Calculated properties

[r2SCAN+SOC] BaPd₂Au in R3̄m, (112̄0) surface, 4.6 Å film: DOS near EF (about ±0.2 eV) = 0.515 states/eV per atom
[MGGAC] PrCd2, (10-10) film, about 9 Å thick, with Pb for the outermost Cd: DOS near EF (about ±0.2 eV) = 0.807 states/eV per atom, degree of spin polarisation around EF = 64.49 %, largest atomic spin magnetic moment = 2.291 μ_B
[r2SCAN meta-GGA] Ca₃Ag₂Zn in P4/mmm: DOS near EF (about ±0.2 eV) = 0.726 states/eV per atom
[r2SCAN meta-GGA] KRuPb₂O₆ in P2₁/c, (0 1 0) surface, 12.5 Å film: DOS near EF (about ±0.2 eV) = 0.149 states/eV per atom, degree of spin polarisation around EF = -2.18 %, largest atomic spin magnetic moment = 1.287 μ_B
[r2SCAN meta-GGA] UNiSb₂ in P4/nmm, (1 0 1) surface, 7.7 Å film: DOS near EF (about ±0.2 eV) = 1.026 states/eV per atom, degree of spin polarisation around EF = 31.28 %, largest atomic spin magnetic moment = 2.512 μ_B
[HISS] Sc₂MnGe₂ in P4/mbm, (1 0 0) surface, 13.0 Å film (remark: not the ground state): DOS near EF (about ±0.2 eV) = 0.330 states/eV per atom, degree of spin polarisation around EF = 0.13 %, largest atomic spin magnetic moment = 4.533 μ_B
[TASK] PdZn₅ in Amm2, (1 1 0) surface, 7.0 Å film: DOS near EF (about ±0.2 eV) = 0.307 states/eV per atom
[HSE06 hybrid DFT] MnRu2As in Fm-3m, (110) surface, 8.4 Å film: DOS near EF (about ±0.2 eV) = 0.325 states/eV per atom, degree of spin polarisation around EF = 26.46 %, largest atomic spin magnetic moment = 4.307 μ_B